crystal, space group, functional, formation energy [eV/atom]
Pd3PtAg2S6, P-3m1, DFT (r2SCAN), -0.37
CaRh₃SiGe, No. 187, r2SCAN+D3(BJ)-ATM+SOC, -0.87